First-principles data

formula  theory  remark  result
V_O in a-In-Nb-O (In:Nb = 5:1)  HSE06  a learned potential made the glass; not checked against measurements; the RPA puts such levels lower in energy; single trapped electrons weren't searched, and may be lower in hybrids; at some sites another trap is over 1 eV lower  standard deviation over sites of the transition level (+2/0, with both charges kept at one site) 0.30 eV
amorphous tin zinc oxide (Sn:Zn = 1:1 in atomic ratio) with interstitial hydrogen  HSE06 (relaxed in HSE06)  a learned potential made the glass; not checked against measurements; the RPA puts such levels lower in energy  standard deviation over sites of the transition level (+1/-1, counting only the hydride at -1) 0.18 eV